When an O atom (bonded to 2 O) of intact adsorbed O3 on hydroxylated anatase TiO2(001), with 4.7 terminal OH per nm² (coverage 0.78 per nm²) is calculated with r2SCAN+rVV10 (remark: the real surface's full reconstruction is left out), the shortest O-O bond distance is 1.26 Å, the largest bonded O–O distance is 1.27 Å and the z coordinate relative to the highest non-hydrogen atom of the slab without adsorbate is 1.4 Å.